Simulation summary

At the DFT-PBE level, a vanadium-for-tantalum substitution (site 1 of 3) in Ta5Zr2C7 [P-1] (1 in 10) shows a mean density of states in a window of roughly ±0.4 eV centred on EF of 0.320 states/eV per atom.